Simulation summary

formula, symmetry, method, result
Ba2EuPuO6 (barium europium plutonium oxide), P21/c, DFT (r2SCAN), effective electron mass at 3° to the a direction 15 m₀; electron effective mass me* along the b direction 18 m₀
ScInBr4 (scandium indium bromide), C2/m, r2SCAN+rVV10, electron effective mass me* along the b direction 0.55 m₀; electron effective mass along the a axis 2.5 m₀
CaYAgSe3 (calcium yttrium silver selenide), P21/m, r2SCAN+rVV10, effective electron mass at 4° to the a direction 0.30 m₀; electron effective mass me* along the b direction 0.34 m₀; electron effective mass me* at 4° from the (001) normal 1.7 m₀
MgMoF5 (magnesium molybdenum fluoride), C2/c, r2SCAN+U, electron mass parallel to the c-axis 1.2 m₀; electron effective mass me* along the b direction 12 m₀